First-principles data

When the nitrogen-containing 70° asymmetric GB with boundary planes (10 -6 -4 1) and (8 -6 -2 -9) in hcp ruthenium (lowest arrangement found, 7.94 solute atoms per nm²) is calculated with r2SCAN (remark: the solute changed the boundary's structure; a lower structure may exist), the shortest N–Ru interatomic distance is 1.91 Å, the avg. Bader charge (N solutes) is -1.00 e and the mean Voronoi volume of the nitrogen solutes is 10.8 Å³.